DFT results

Cl at the Σ3 (111)[1-10] symmetric tilt grain boundary in bcc Mo, one solute atom per 0.69 nm²; r²SCAN (remark: not checked against measurements); energy change on moving the solute from a substitutional site in bulk Mo to the free-surface site where cleavage leaves it -5.90 eV
Co segregated to the coincidence interface between Mo(001) and TiN(001), 1 solute per 0.79 nm², 8:9 surface unit cell match, twist angle 45°, TiN strain -0.7% and -0.7%; r²SCAN (remark: not checked against measurements; an idealized interface, with no sites tried inside the TiN); ΔE_seg^s, bulk Mo substitutional site → Mo fracture surface (negative if segregation is favored) -1.03 eV